Computed values

When Nb2W2Al11Zn (Cm) (close pair) is calculated with r2SCAN meta-GGA, the shortest Zn–Zn distance is 2.765 Å.
We ran GGA-PBEsol on ZnAg5Sb2 (Cm) (closely spaced dopants) and found that its shortest Zn–Zn distance is 2.684 Å.